ordered ZrBr1.5Cl1.5 (space group Pm) by r2SCAN+rVV10 shifted to the HSE06 gap -> 589 nm absorption coefficient due to k-conserving transitions 23 per μm
K2P3 (space group Fddd) by r2SCAN+rVV10 shifted to the HSE06 gap -> 589 nm absorption coefficient due to k-conserving transitions 25 per μm
RbS3 (space group P-1) by r2SCAN+rVV10 shifted to the HSE06 gap -> 589 nm absorption coefficient due to k-conserving transitions 26 per μm
Tl2PdI2Cl4 (space group C2/m) by r2SCAN+rVV10 shifted to the HSE06 gap -> 589 nm absorption coefficient due to k-conserving transitions 6.1 per μm
C16H8Cl2Cu2N4O2 (space group P-1) by r2SCAN+rVV10 shifted to the HSE06 gap -> 589 nm absorption coefficient due to k-conserving transitions 7.3 per μm, ideal solar conversion efficiency of a 0.5 micron thick PV cell without phonon-assisted absorption 21.6 %
Li2TiVO4 (space group P2/m) by r2SCAN+U shifted to the HSE06 gap -> 589 nm absorption coefficient due to k-conserving transitions 44 per μm
K2CuVCl6 (space group C2) by r2SCAN+U+rVV10 shifted to the HSE06 gap -> 589 nm absorption coefficient due to k-conserving transitions 16 per μm
CsMnAmSe3 (space group Cmcm) by r2SCAN+rVV10 shifted to the HSE06 gap -> 589 nm absorption coefficient due to k-conserving transitions 8.0 per μm
Sr6AlMo3O14 (space group C2) by r2SCAN+U shifted to the HSE06 gap -> 589 nm absorption coefficient due to k-conserving transitions 7.4 per μm
Cs2Cu2AuI6 (space group C2/m) by r2SCAN+rVV10 shifted to the HSE06 gap -> 589 nm absorption coefficient due to k-conserving transitions 11 per μm
RbInH2 (space group Pnma) by r2SCAN shifted to the HSE06 gap -> 589 nm absorption coefficient due to k-conserving transitions 23 per μm
NaMnTiS3 (space group P-1) by r2SCAN shifted to the HSE06 gap -> 589 nm absorption coefficient due to k-conserving transitions 11 per μm
V4O3F9 (space group C2) by r2SCAN+U shifted to the HSE06 gap -> 589 nm absorption coefficient due to k-conserving transitions 5.2 per μm
NaNiCl4 (space group P-1) by r2SCAN+U+rVV10 shifted to the HSE06 gap -> 589 nm absorption coefficient due to k-conserving transitions 26 per μm
HgAsS2Br (space group P21/m) by r2SCAN+rVV10 shifted to the HSE06 gap -> 589 nm absorption coefficient due to k-conserving transitions 37 per μm
KAgZnCl5 (space group C2/c) by r2SCAN+rVV10 shifted to the HSE06 gap -> 589 nm absorption coefficient due to k-conserving transitions 11 per μm
Hg2AsBr (space group Pmma) by r2SCAN+rVV10 shifted to the HSE06 gap -> 589 nm absorption coefficient due to k-conserving transitions 12 per μm
TiTaO4 (space group Cmm2) by r2SCAN+U shifted to the HSE06 gap -> 589 nm absorption coefficient due to k-conserving transitions 8.8 per μm
CsAg5Cl8 (space group P-1) by r2SCAN+rVV10 shifted to the HSE06 gap -> 589 nm absorption coefficient due to k-conserving transitions 13 per μm
PdPuCl6 (space group C2/m) by r2SCAN+rVV10 shifted to the HSE06 gap -> 589 nm absorption coefficient due to k-conserving transitions 5.0 per μm
Cs2Cu2PaS4 (space group C2/m) by r2SCAN+rVV10 shifted to the HSE06 gap -> 589 nm absorption coefficient due to k-conserving transitions 15 per μm
K2CuAuCl6 (space group I4/mmm) by r2SCAN+rVV10 shifted to the HSE06 gap -> 589 nm absorption coefficient due to k-conserving transitions 37 per μm
CsPtS2 (space group Cmcm) by r2SCAN+rVV10 shifted to the HSE06 gap -> 589 nm absorption coefficient due to k-conserving transitions 16 per μm
AgNiO(AsO4) (space group P-1) by r2SCAN+U shifted to the HSE06 gap -> 589 nm absorption coefficient due to k-conserving transitions 34 per μm
ordered W0.25Mo0.75Se0.5S1.5 (space group P3m1) by r2SCAN+rVV10 shifted to the HSE06 gap -> 589 nm absorption coefficient due to k-conserving transitions 6.9 per μm
InTiI4 (space group C2/m) by r2SCAN+U+rVV10 shifted to the HSE06 gap -> 589 nm absorption coefficient due to k-conserving transitions 23 per μm
RbAuBr2Cl (space group I4/mmm) by r2SCAN+rVV10 shifted to the HSE06 gap -> 589 nm absorption coefficient due to k-conserving transitions 39 per μm
La2Fe2S5 (space group Cmc21) by r2SCAN shifted to the HSE06 gap -> 589 nm absorption coefficient due to k-conserving transitions 32 per μm
thorium tritelluride (ThTe3) (space group P21/m) by r2SCAN+rVV10 shifted to the HSE06 gap -> 589 nm absorption coefficient due to k-conserving transitions 9.8 per μm
Ag5F7 (space group P-1) by r2SCAN shifted to the HSE06 gap -> 589 nm absorption coefficient due to k-conserving transitions 26 per μm
MgPuBr4 (space group P2/m) by r2SCAN+rVV10 shifted to the HSE06 gap -> 589 nm absorption coefficient due to k-conserving transitions 13 per μm
CaNi2O3(O2) (space group Pmmn) by r2SCAN+U shifted to the HSE06 gap -> 589 nm absorption coefficient due to k-conserving transitions 15 per μm